First-principles data

MoO2Cl2 on GaN(0001) with F:top-Ga = 3:4, molecular adsorbate, areal density 0.95 nm⁻² by r²SCAN+rVV10 (remark: the slab has an unscreened polarization field; a bond of the surface opens) => shortest bond from adsorbate Mo to surface F 2.16 Å, shortest bond from adsorbate O to surface Ga 1.98 Å, largest Mo-O bond length change, adsorbed minus free molecule 0.063 Å, largest Mo-Cl bond length change, adsorbed minus free molecule -0.043 Å